{"formula": "Ga2AlN3 (gallium aluminum nitride)", "sg": "P3m1", "case": "(11-20) facet, 9.5 Å film", "xc": "DFT-HSE06", "ionization potential [eV]": 6.48}
{"formula": "2H-carborundum", "case": "(10-10) facet, 8.0 Å film, hydrogen-capped", "xc": "HSE06@PBE", "electron affinity [eV]": 1.66}
{"formula": "hcp Ru", "sg": "P63/mmc", "case": "(0001) surface, 8.6 Å film", "xc": "r2SCAN+rVV10", "work function [eV]": 5.13, "lab value": "work function 5.52 eV (single crystal, (0001) face, photoemission)"}
{"formula": "TiSnS2Se2", "sg": "Pm", "case": "nanosheet, 1 layer", "xc": "r2SCAN+D3(BJ)-ATM", "density of states at the Fermi level [states/eV per atom]": 0.215}
{"formula": "Ni-Cu compound Ni2Cu3", "sg": "Immm", "case": "(001) facet, 19.0 Å film", "xc": "PET-OMat-S (machine-learned potential)", "surface energy [J/m²]": 2.42}
{"formula": "1T-titanium(IV) selenide", "sg": "P-3m1", "case": "bismuth dopant on a selenium site (Bi_Se), 1 in 18", "xc": "r2SCAN+D3(BJ)-ATM", "density of states within about 0.4 eV of the Fermi level [states/eV per atom]": 0.371}
{"formula": "InGa3Al2As4N2", "sg": "Cm", "xc": "DFT-PBE", "density of states within about 0.4 eV of the Fermi level [states/eV per atom]": 0.070, "energy of mixing from InGa3Al2N6 and InGa3Al2As6 in the Cm structure [meV/atom]": 176.6}
{"formula": "GaInO3 (gallium indium oxide)", "sg": "Cm", "xc": "DFT-PBE", "formation energy [eV per atom]": -1.62}
{"formula": "fluorite-type magnesium difluoride", "sg": "Fm-3m", "xc": "DFT-PBEsol", "static dielectric constant": 9.8, "lab value": "MgF2 (P42/mnm): static permittivity 5.1"}
{"formula": "TiSi", "sg": "Cmmm", "case": "neutral Si-on-Ti antisite, 32-atom cell", "xc": "DFT-r2SCAN", "mean outward shift of the defect site's first shell of neighbours [Å]": -0.014, "largest shift of a host atom [Å]": 0.210}
{"formula": "chalcopyrite copper gallium ditelluride", "case": "neutral tellurium antisite on the copper site (Te_Cu), 32-atom cell, from the pure elements", "xc": "DFT-PBE", "formation energy [eV]": 2.26}
{"formula": "TaMoS2Se2", "sg": "P-6m2", "case": "Nb substituting for Ta, 1 in 4", "xc": "PET-OMat-S (machine-learned potential)", "remark": "doubtful: it includes the strain energy of another functional's geometry", "substitution energy [eV]": 0.09}